First-principles data

[rev-vdW-DF2] atomic Ni adsorbed on Ni-terminated δ-Ni2Si(100) (axes b < a < c) precovered with 1.9 PF3 per nm², 1.05 nm² cell: shortest bond from adsorbate Ni to surface Si = 2.31 Å, shortest bond from adsorbate Ni to surface Ni = 2.35 Å